When Ta3RuRh2 in Imma is calculated with r2SCAN, the product of resistivity and electron mean free path along the least favourable axis is 10.4 ×10⁻¹⁶ Ω m².

We ran r2SCAN on Zr5Al11 in P4mm and found that its product of resistivity and electron mean free path along the least favourable axis is 68.4 ×10⁻¹⁶ Ω m².

When Ca2Pt4AuGa3 in P-4m2 is calculated with r2SCAN, the product of resistivity and electron mean free path along the least favourable axis is 18.0 ×10⁻¹⁶ Ω m².

When NbNiCu in P6/mmm is calculated with r2SCAN, the product of resistivity and electron mean free path along the least favourable axis is 8.74 ×10⁻¹⁶ Ω m².

We ran r2SCAN on La5Co2Ag2 in Cmce and found that its product of resistivity and electron mean free path along the least favourable axis is 29.0 ×10⁻¹⁶ Ω m².

We ran r2SCAN on Sr2SbO2Se2 in C2/m and found that its product of resistivity and electron mean free path along the least favourable axis is 566 ×10⁻¹⁶ Ω m².

When Zr2Co3Cu4 in Fmmm is calculated with r2SCAN, the product of resistivity and electron mean free path along the least favourable axis is 16.7 ×10⁻¹⁶ Ω m² and the degree of spin polarization of the current is 0.0 %.

We ran r2SCAN+rVV10 on AgCuSn2Te4 in Fmm2 and found that its product of resistivity and electron mean free path along the least favourable axis is 120 ×10⁻¹⁶ Ω m².

When TmAu3Al7 in R-3c is calculated with r2SCAN, the product of resistivity and electron mean free path along the least favourable axis is 64.2 ×10⁻¹⁶ Ω m².

When V12ZnGa3 in Pmmm is calculated with r2SCAN, the product of resistivity and electron mean free path along the least favourable axis is 14.4 ×10⁻¹⁶ Ω m² and the degree of spin polarization of the current is -13 %.

When Pd8Au2Se in Imm2 is calculated with r2SCAN, the product of resistivity and electron mean free path along the least favourable axis is 24.5 ×10⁻¹⁶ Ω m².

We ran r2SCAN on Co3S8 in R-3 and found that its product of resistivity and electron mean free path along the least favourable axis is 102 ×10⁻¹⁶ Ω m² and its degree of spin polarization of the current is 100 %.

We ran r2SCAN on Fe2Pt in Immm and found that its product of resistivity and electron mean free path along the least favourable axis is 11.1 ×10⁻¹⁶ Ω m² and its degree of spin polarization of the current is 55 %.

We ran r2SCAN on Sr2Cu4AgGe3 in P-4m2 and found that its product of resistivity and electron mean free path along the least favourable axis is 51.7 ×10⁻¹⁶ Ω m².

We ran r2SCAN+U on Li4Cu3Cr3Sb2O16 in Cm and found that its product of resistivity and electron mean free path along the least favourable axis is 323 ×10⁻¹⁶ Ω m² and its degree of spin polarization of the current is 100 %.

When CoCr3(PO4)6 in P1 is calculated with r2SCAN+U, the product of resistivity and electron mean free path along the least favourable axis is 344 ×10⁻¹⁶ Ω m² and the degree of spin polarization of the current is 100 %.